Computed values

SiO2 on biaxially strained Si0.5Ge0.5(001) (in-plane lattice constant of Si), Si dangling bond (backed by two Si and one Ge, a centre of the Pb family) near the interface, 0.9 Å into the Si0.5Ge0.5 from interface 1, total charge 0, reaction: Si• + HF → Si-F + H by RPBE (remark: one path at one site in one model; the released atom ends up bonded, not free; an end point may not be fully relaxed; more than one step, with one saddle converged; not checked against measurements) => activation energy of the forward reaction 1.10 eV
O-vacancy defect near the HfO2(100) (orthorhombic)/SiO2 (amorphous) interface, 5.0 Å into the amorphous SiO2 from interface 1, total charge 0, reaction: Si-Si + a free H atom → Si• + H-Si, or a bridge of H by LC-ωPBE (remark: one path at one site in one model; an end point may not be fully relaxed; may include a change elsewhere in the stack; the climb out of an intermediate well exceeds this barrier; more than one step, with one saddle converged; not checked against measurements) => activation energy of the forward reaction 0.06 eV
O vacancy near the SiO2/4H-SiC interface on the polar basal-plane faces, 3.1 Å into the amorphous SiO2 from interface 1, the Si face, (0001), of 4H-SiC against SiO2, total charge 0, reaction: Si-Si + HF → Si-F + H-Si by r2SCAN+rVV10 (remark: one path at one site in one model; not checked against measurements) => activation energy of the forward reaction 0.57 eV, reverse reaction barrier 2.43 eV, total-energy change from initial to final state -1.86 eV
near-interface Si dangling bond with three N back-bonds at Si3N4 on both polar faces of Al0.25Ga0.75N, 1.0 Å into the amorphous Si3N4 from interface 2, the N face, (000-1), of Al0.25Ga0.75N against Si3N4, total charge 0, reaction: Si-H + H′2 → Si-H′ + HH′ by RPBE (remark: one path at one site in one model; not checked against measurements) => activation energy of the forward reaction 1.62 eV, reverse reaction barrier 2.33 eV, total-energy change from initial to final state -0.71 eV